First-principles data

Task: estimate the DFT (PBEsol) result for B2 RuZr (#221) (cell parameters taken from CuZr).
Answer: second-order elastic constant C44 69.85 GPa, Poisson's ratio (Voigt–Reuss–Hill average) 0.315, longitudinal wave speed c_L in a polycrystal 5.800 km s⁻¹, polycrystalline transverse sound velocity 3.017 km s⁻¹ and Debye temperature Θ_D from the average sound velocity 392.9 K